{"compound": "NaLaHf2O6", "space_group": "R3", "method": "DFT-PBEsol", "remark": "doubtful; without LO-TO splitting", "highest-frequency Γ mode without LO–TO splitting [cm-1]": 799}
{"compound": "AlB3P2Sb2", "space_group": "#35", "system": "pressure: 6 GPa", "method": "DFT-PBEsol", "remark": "without LO-TO splitting", "highest-frequency Γ mode without LO–TO splitting [cm-1]": 656}
{"compound": "BeHgMgS3", "space_group": "#44", "system": "under biaxial strain of -1.5% in the (001) plane", "method": "DFT-HSE06", "remark": "without LO-TO splitting", "highest-frequency Γ mode without LO–TO splitting [cm-1]": 552}
{"compound": "Cd2MgS4Zn", "space_group": "#160", "method": "DFT-PBEsol", "remark": "without LO-TO splitting", "highest-frequency Γ mode without LO–TO splitting [cm-1]": 371}
{"compound": "AuCs2CuI6", "space_group": "#139", "method": "DFT-PBEsol", "remark": "without LO-TO splitting", "highest-frequency Γ mode without LO–TO splitting [cm-1]": 256}
{"compound": "Ba4SeTe3", "space_group": "Cmmm", "method": "DFT-r2SCAN", "remark": "without LO-TO splitting", "highest-frequency Γ mode without LO–TO splitting [cm-1]": 121}
{"compound": "AsLa4", "space_group": "#221", "method": "DFT-HSE06", "remark": "without LO-TO splitting", "highest-frequency Γ mode without LO–TO splitting [cm-1]": 201}
{"compound": "AsAuBa2", "space_group": "#166", "method": "DFT-HSE06", "remark": "without LO-TO splitting", "highest-frequency Γ mode without LO–TO splitting [cm-1]": 129}